r²SCAN+SOC run on Sc4IrNiCu2 (R-3m), Fe substitutional on Ni (Fe_{Ni}), 1 in 4 finished: N(E) within ~0.4 eV of E_F = 0.626 states/eV per atom
r²SCAN+rVV10 run on LaCoIrGe2 (I-4m2), neutral interstitial Ge (Ge_{i}), 25-atom cell finished: N(E) within ~0.4 eV of E_F = 0.498 states/eV per atom